Computed values

According to PBE0-D3(BJ)//ωB97X-D3(BJ), the gas-phase dissociative ionization e⁻ + HfCp(OH) → Hf(OH)⁺ + Cp + 2 e⁻ (remark: not checked against measurements) has a thermochemical onset at 0 K of 10.75 eV. At the B2GP-PLYP-D3(BJ)//ωB97X-D3(BJ) level, the gas-phase dissociative ionization e⁻ + La(iPrCp) → La⁺ + iPrCp + 2 e⁻ (remark: not checked against measurements; a ground state's spin is unsure; an atom's spin-orbit lowering may be too small) shows a thermochemical onset at 0 K of 9.83 eV. At the B2GP-PLYP-D3(BJ)//ωB97X-D3(BJ) level, the gas-phase dissociative electron attachment e⁻ + SeH(NMe2) → Se(NMe2) + H⁻ (remark: not checked against measurements) shows a thermochemical onset at 0 K of 2.11 eV. At the r2SCAN-D4//ωB97X-D3(BJ) level, the gas-phase ion-pair formation e⁻ + Zr(SH) → Zr⁺ + SH⁻ + e⁻ (remark: not checked against measurements; a ground state's spin is unsure; an atom's spin-orbit lowering may be too small; the neutral has a lower form) shows a thermochemical onset at 0 K of 8.03 eV. At the CCSD(T)//ωB97X-D3(BJ) level, O-atom loss on electron ionization of gaseous WO2(NH2)2 (products: WO(NH2)2⁺ + O + 2 e⁻) (remark: not checked against measurements) shows a thermochemical onset at 0 K of 14.27 eV. At the r2SCAN-D4//ωB97X-D3(BJ) level, the gas-phase dissociative electron attachment e⁻ + InMe(OSiH3) → InMe + SiH3O⁻ (remark: not checked against measurements) shows a thermochemical onset at 0 K of -0.28 eV. At the r2SCAN-D4//ωB97X-D3(BJ) level, the gas-phase dissociative electron attachment e⁻ + SbMe3 → SbMe2⁻ + CH3 (remark: not checked against measurements) shows a thermochemical onset at 0 K of 1.52 eV. According to ωB97M-V//ωB97X-D3(BJ), the gas-phase dissociative electron attachment e⁻ + TiF(OH)3 → Ti(OH)3⁻ + F (remark: not checked against measurements) has a thermochemical onset at 0 K of 5.47 eV. According to B2GP-PLYP-D3(BJ)//ωB97X-D3(BJ), the reaction PH(OH)(g) + e⁻ → PH⁺(g) + OH⁻(g) + e⁻ (remark: not checked against measurements) has a thermochemical onset at 0 K of 12.07 eV. At the r2SCAN-D4//ωB97X-D3(BJ) level, the gas-phase dissociative electron attachment e⁻ + S2 → S⁻ + S (parent molecule: disulfur) (remark: not checked against measurements) shows a thermochemical onset at 0 K of 2.63 eV. According to CCSD(T)//ωB97X-D3(BJ), the gas-phase dissociative electron attachment e⁻ + Zr(NMe2) → Zr⁻ + NMe2 (remark: not checked against measurements; a ground state's spin is unsure; an atom's spin-orbit lowering may be too small) has a thermochemical onset at 0 K of 3.32 eV. According to CCSD(T)//ωB97X-D3(BJ), dissociative electron capture by gaseous AlCl3(PH3) to form atomic chlorine and AlCl2(PH3)⁻ (a loose cluster of fragments) (remark: not checked against measurements) has a thermochemical onset at 0 K of 3.22 eV. At the r2SCAN-D4//ωB97X-D3(BJ) level, the gas-phase dissociative ionization e⁻ + TeHPh → TeH⁺ + Ph + 2 e⁻ (remark: not checked against measurements) shows a thermochemical onset at 0 K of 11.51 eV. At the PBE0-D3(BJ)//ωB97X-D3(BJ) level, dissociative attachment (e + NO → N + O⁻, gas phase) (remark: not checked against measurements) shows a thermochemical onset at 0 K of 5.15 eV. At the PBE0-D3(BJ)//ωB97X-D3(BJ) level, ion-pair production in the gas phase (e + SiF4(NH3) → SiF3(NH3)⁺ + F⁻ + e) (remark: not checked against measurements) shows a thermochemical onset at 0 K of 8.97 eV. According to ωB97M-V//ωB97X-D3(BJ), the gas-phase dissociative ionization e⁻ + InH3(SMe2) → InH2(SMe2) + H⁺ + 2 e⁻ (remark: not checked against measurements) has a thermochemical onset at 0 K of 16.60 eV. At the r2SCAN-D4//ωB97X-D3(BJ) level, ion-pair production in the gas phase (e + CdBr2 → CdBr⁺ + Br⁻ + e) (remark: not checked against measurements) shows a thermochemical onset at 0 K of 8.65 eV. According to r2SCAN-D4//ωB97X-D3(BJ), I-atom loss on electron ionization of gaseous CClI (products: CCl⁺ + I + 2 e⁻) has a thermochemical onset at 0 K of 11.12 eV. According to ωB97M-V//ωB97X-D3(BJ), the gas-phase ion-pair formation e⁻ + SiMe3(NHMe) → SiMe2(NHMe)⁺ + CH3⁻ + e⁻ (remark: not checked against measurements) has a thermochemical onset at 0 K of 9.30 eV. According to CCSD(T)//ωB97X-D3(BJ), the gas-phase dissociative electron attachment e⁻ + TaMeCl2 → TaCl2 + CH3⁻ (remark: not checked against measurements; a ground state's spin is unsure) has a thermochemical onset at 0 K of 2.91 eV. At the ωB97M-V//ωB97X-D3(BJ) level, the gas-phase ion-pair formation e⁻ + ZrCl(OH) → ZrCl⁺ + OH⁻ + e⁻ (remark: not checked against measurements; a ground state's spin is unsure) shows a thermochemical onset at 0 K of 10.49 eV. According to CCSD(T)//ωB97X-D3(BJ), electron-induced heterolytic cleavage of gas-phase PdH into the Pd cation and the H anion (remark: not checked against measurements; includes a large, rough spin-orbit shift) has a thermochemical onset at 0 K of 9.85 eV. According to B2GP-PLYP-D3(BJ)//ωB97X-D3(BJ), the gas-phase DEA reaction GeFCl2 + e⁻ → GeCl2 + F⁻ (remark: not checked against measurements) has a thermochemical onset at 0 K of -0.20 eV. At the ωB97M-V//ωB97X-D3(BJ) level, the gas-phase ion-pair formation e⁻ + AsMe2(SMe) → AsMe2⁺ + SMe⁻ + e⁻ (remark: not checked against measurements) shows a thermochemical onset at 0 K of 8.55 eV. At the r2SCAN-D4//ωB97X-D3(BJ) level, the gas-phase dissociative ionization e⁻ + CuCl(CNMe) → CuCl⁺ + CNMe + 2 e⁻ (CNMe: methyl isocyanide) (remark: not checked against measurements) shows a thermochemical onset at 0 K of 12.50 eV. According to r2SCAN-D4//ωB97X-D3(BJ), the process CaO(g) + e⁻ → Ca⁺(g) + O(g) + 2e⁻ (remark: not checked against measurements) has a thermochemical onset at 0 K of 10.54 eV. At the CCSD(T)//ωB97X-D3(BJ) level, ion-pair production in the gas phase (e + TiH2F → TiHF⁺ + H⁻ + e) (remark: not checked against measurements) shows a thermochemical onset at 0 K of 9.68 eV. According to ωB97M-V//ωB97X-D3(BJ), ion-pair production in the gas phase (e + SO2F2 → SO2F⁺ + F⁻ + e) (remark: not checked against measurements) has a thermochemical onset at 0 K of 11.81 eV. According to PBE0-D3(BJ)//ωB97X-D3(BJ), the gas-phase dissociative electron attachment e⁻ + Ir(iPr-amd)(CO) → Ir(iPr-amd)⁻ (rearranged) + CO (iPr-amd: N,N'-diisopropylacetamidinato) (remark: not checked against measurements; includes a large, rough spin-orbit shift; a ground state's spin is unsure) has a thermochemical onset at 0 K of 2.67 eV. According to PBE0-D3(BJ)//ωB97X-D3(BJ), the gas-phase ion-pair formation e⁻ + InMe2(OPh) → InMe(OPh)⁺ + CH3⁻ + e⁻ (remark: not checked against measurements) has a thermochemical onset at 0 K of 9.31 eV. According to B2GP-PLYP-D3(BJ)//ωB97X-D3(BJ), the gas-phase DEA reaction C2F4 + e⁻ → C2F3 + F⁻ (parent molecule: tetrafluoroethylene) (remark: not checked against measurements) has a thermochemical onset at 0 K of 2.02 eV. At the r2SCAN-D4//ωB97X-D3(BJ) level, the dissociative (e,2e) ionization of gas-phase FeF(CO)4 to CO⁺ and neutral FeF(CO)3 (remark: not checked against measurements; a ground state's spin is unsure) shows a thermochemical onset at 0 K of 15.08 eV.